Computed values

At the DD-PBE0 on HSE06 geometries level, the Fe–Li complex (Fe$_{\mathrm{Ga}}$–Li$_{\mathrm{i}}$) in α-GaN (charge 0, spin 2, about Cs symmetry, nucleus: Ga with 4 N at 1.91 to 1.96 Å, 3.06 Å from the atom with the most spin, mean of 2 alike) shows a ⁶⁹Ga quadrupole coupling constant of -7.78 MHz and a spin density integrated over the atom's Voronoi cell of 0.010 electrons.